First-principles data

## GeSe2 in non-crystalline form, reaction Se-Se + HCl → Se-Cl + H-Se of one molecule with one Se-Se bond, at one 2.4 Å bond picked for a low transition state, with the attacked Se bonded to 1 Ge and 1 Se, and the leaving Se to 1 Ge and 1 Se at an angle of 94° to the bond, with the molecule beside it, before it reacts
r²SCAN+rVV10 results
remark: a learned potential made the glass
interatomic distance between the attacked and leaving selenium atoms: 2.38 angstrom
distance between the attacked Se and the Cl of the molecule: 3.37 angstrom
distance d(Cl–H) between the molecule's Cl and the H being transferred: 1.34 angstrom
d(Se_leaving–H_transferred): 3.24 angstrom